First-principles data

* AlN(10-10) with 1 ML NH2 atop surface Al and 1 ML H atop surface N (one per site), band of the bend of NH bonded to three Al (the highest in wavenumber of 4 such; one mode per cell) at the reacting site after the step N-H* + HfCl4 → N-HfCl3* + HCl, computational cell 0.9 nm² in area: r2SCAN+rVV10 (remark: not checked against measurements; noisy force constants; the product may have lower forms) IR intensity per cell with the field normal to the surface 0.3 km/mol
* a-InZnO (In:Zn = 1:1), O atom (bonded to 1 In and 3 Zn; 2.55 Å from the defect) at interstitial H (charge -1; as a hydroxyl; nearest metals In at 2.2 Å, Zn at 2.3 Å, Zn at 2.3 Å, Zn at 2.5 Å and Zn at 2.8 Å): LAK on r2SCAN geometries (remark: such values missed their lab check; a learned potential made the glass; it may ionize in a larger cell; metals trap two of the electrons, and in HSE06 such forms are almost never as stable as charge +1) ¹⁷O QCC (C_Q) 2.11 MHz